Calculated properties

Crystal	Space group	Case	Method	Remark	Energy of substitution [eV]
scheelite-type calcium molybdate	I4_1/a	Fe substitutional on Ca (Fe_Ca), sublattice concentration 1/4	BLYP	doubtful: it includes the strain energy of another functional's geometry	6.47
ZrCs2Br5I	I4mm	K substitutional on Cs (K_Cs), sublattice concentration 1/8	SCAN+rVV10	doubtful: it includes the strain energy of another functional's geometry	0.55